compound & space group & case & method & remark & net spin magnetization summed over all Bi sites [electrons] & net spin magnetization summed over all O sites [electrons] & net spin magnetization summed over all Ti sites [electrons] \\
\hline
anatase TiO2 & I41/amd & Bi on Ti's site, charge 0, spin 1/2, about D2d symmetry & HSE & this charge is never the stable one & 0.22 & 0.64 & 0.13 \\